Simulation summary

At the PBEsol level, Cs1 H2 K1 (R3m) (on the lattice of RbKH2) shows a static dielectric constant of 7.3.

At the HSE06 level, Hg1 Mg2 Te5 Zn2 (R3m) (+6.75% shear strain between [0001] and [11-20]) shows an average nearest-neighbor distance ⟨d_NN⟩ of 2.723 Å, a shortest Te nearest-neighbour distance of 2.665 Å and a distance from tellurium to the furthest atom in its first coordination sphere of 2.823 Å.

At the HSE06 level, Al1 C1 Nb1 Ti1 (P3̄m1) shows a DOS within ~0.2 eV of E_F of 0.223 states/eV per atom.

At the HSE06 level, Ag4 Nb1 (I4/m) (-1% biaxial strain in the (001) plane) shows a DOS within ~0.2 eV of E_F of 0.639 states/eV per atom, an energy difference ΔE with respect to the unstrained lattice of 1.007 meV/atom and a ⟨σ_∥⟩ (tension positive) of -1.075 GPa.

At the r2SCAN level, Y2Cu2In (Immm) shows a DOS within ~0.2 eV of E_F of 0.746 states/eV per atom, a direction-averaged ω_p of 4.088 eV and a direction-averaged ρλ of 14.49 10⁻¹⁶ Ω m².

According to r2SCAN+rVV10, S1 Zn1 (P3m1) (+1% biaxial strain in the (11-20) plane) has a calculated VBM–CBM gap of 2.60 eV. When unstrained S1 Zn1 (sphalerite, F-43m) is measured, the band gap is 3.6 eV (at Γ).

According to rMS-RPBEl, S1 Sb3 Sc4 (Cmmm) (on the lattice of Sc4As3S) has a DOS within ~0.2 eV of E_F of 0.288 states/eV per atom.

At the MACE-MPA-0+D3(BJ) (machine-learned potential) level, Al3As2P (Imm2) shows a Debye temperature Θ_D from the average sound velocity of 404.0 K.